Within r2SCAN+rVV10, P42/nmc tetragonal ZrO₂ containing 6.25% strontium and 12.5% niobium on the metal sites (fully relaxed Zr₂₆Nb₄Sr₂O₆₄ supercell, one special quasi-random structure) (remark: not checked against measurements; the tetragonal cell is distorted, and is tetragonal only on average) is found to have a theoretical band gap (counting any defect levels) of 3.68 eV.
Within r2SCAN+rVV10, an unsupported 6-cation-layer HfO₂ (001) slab cleaved from the monoclinic P21/c phase (2×1 cell, bare, doped with 1 N for O and 1 F for O per 53 Å² cell, dopants in the second cation layer) (remark: not checked against measurements) is found to have a mean number of cations bound to N of 4, a mean bond length of N of 2.120 Å, a mean Bader charge of N of -1.68 e, a mean number of cations bound to F of 3, a mean bond length of F of 2.240 Å and a mean Bader charge of F of -0.80 e.